orthorhombic NbSi4Ta2Zr in #47 was studied in DFT-PBE, where its electronic DOS in a window of about ±0.2 eV centered on the Fermi energy equals 0.429 states/eV per atom.

tetragonal AuLa2Si4Ti3 in #115 was studied in DFT-PBE, where its electronic DOS in a window of about ±0.2 eV centered on the Fermi energy equals 0.866 states/eV per atom.

Within rSCAN, FeCrSi2 in P21 (-1.5% uniaxial strain along [100]) is found to have an electronic DOS in a window of about ±0.2 eV centered on the Fermi energy of 0.531 states/eV per atom, an electron spin polarization in an energy window around EF of -42.01 % and a largest on-site spin moment of 1.258 μ_B.

PbSi3C3Sn in P3m1 (-1.6% biaxial strain in the (0001) plane) was studied in rev-vdW-DF2 (remark: doubtful: the k-mesh, or the interpolation on it, may be too coarse), where its electronic DOS in a window of about ±0.2 eV centered on the Fermi energy equals 0.209 states/eV per atom.

tetragonal C2TaTi in #123 was studied in DFT-PBE, where its electronic DOS in a window of about ±0.2 eV centered on the Fermi energy equals 0.301 states/eV per atom, its ⟨vF⟩ equals 6.729 10⁵ m/s, its direction-averaged Drude plasma frequency equals 6.188 eV, its bare in-plane plasma frequency ωp,ab equals 6.198 eV, its free-carrier plasma energy in the c direction equals 6.169 eV and its ⟨ρλ⟩ (orientational average) equals 9.486 10⁻¹⁶ Ω m².

L12 InPt3 in #221 was studied in WC+SOC, where its electronic DOS in a window of about ±0.2 eV centered on the Fermi energy equals 0.694 states/eV per atom and its ⟨vF⟩ equals 3.477 10⁵ m/s.

Within DFT (LDA), monoclinic CoGe2Ni3Si2 in #6 (biaxially strained by -0.8% in the (010) plane) is found to have an electronic DOS in a window of about ±0.2 eV centered on the Fermi energy of 0.310 states/eV per atom.

AlB3N2Sb2 in P3m1 (at 1 GPa) was studied in MS2, where its electronic DOS in a window of about ±0.2 eV centered on the Fermi energy equals 0.215 states/eV per atom.